Compound & Symmetry & Case & Theory & Remark & ¹³C hyperfine A-tensor eigenvalue closest to zero [MHz] & Middle principal component of the carbon-13 HFC tensor (ordered by magnitude) [MHz] & Largest-magnitude principal value of the ¹³C hyperfine tensor [MHz] & Core polarisation term of the ¹³C isotropic HFCC [MHz] \\
\hline
4H-CSi & P6₃mc & Si-site P complexed with a missing C atom, 4H polytype, charge +2, spin 1/2, on the quasi-cubic site of C and the quasi-cubic site of Si, about C3v symmetry, nucleus: C with 4 Si at 1.85 to 1.90 Å, 4.87 Å from the atom with the most spin, mean of 3 alike & HSE06 & - & 10.3 & 10.6 & 19.1 & -2.71 \\
diamond (C) & - & Cl substitutional, charge 0, spin 3/2, about C2v symmetry, nucleus: C with 4 C at 1.52 to 1.55 Å, 2.29 Å from the atom with the most spin, mean of 4 alike & HSE06 & the ground state is unsure & 10.9 & 11.0 & 13.9 & -0.58 \\